Calculated properties

We ran DFT-HSE06 on amorphous InTaO_x with In/Ta = 5/1 (atomic ratio) (remark: a learned potential made the glass; not checked against measurements) and found that its mean electron effective mass is 0.294 m_e.